DFT results

In the lab, GaPO4 (trigonal, P3121) shows a formation enthalpy of -1413 kJ/mol. tetragonal GaPO4 (space group I-4) was studied in PBEsol, where its formation enthalpy equals -2.2 eV per atom.
rhombohedral HfZrCN (space group R3m) was studied in vdW-DF-cx, where its near-Fermi-level density of states (DOS, window half-width ≈ 0.4 eV) equals 0.235 states/eV per atom.
Experiment gives SnS2 (P-3m1) an ionisation energy of 6.44 eV (single crystal, 300 K, slight surface contamination, possible band bending, XPS). Within PBE+D3(BJ), a nanosheet of 4H-SnS2 (space group P6_3mc) (N = 3 layers) is found to have a valence band maximum below the vacuum level of 6.7 eV.
InN(10-10) (film thickness 6.2 Å) was studied in PBEsol, where its valence band maximum below the vacuum level equals 5.4 eV.
Within HSE06, rhombohedral Al8As3PSb4 (space group R3m) (remark: doubtful: it includes the strain energy of another functional's geometry) is found to have a ΔE_mix vs. R3m Al2AsSb and R3m Al2PSb of 1.058 meV/atom.
cubic Na3AuO (space group Pm-3m) was studied in BLYP+D3(BJ), where its average volume per atom equals 17 Å3/atom.
rock-salt NaH(001) (film thickness 21.5 Å) was studied in PBE (remark: doubtful: it includes the strain energy of another functional's geometry), where its specific surface energy equals 0.2 J/m^2.
monoclinic ordered Rb0.4K0.6Cl(010) (space group C2/m) (film thickness 8.0 Å) was studied in PBEsol, where its CBM depth below vacuum equals 1.2 eV.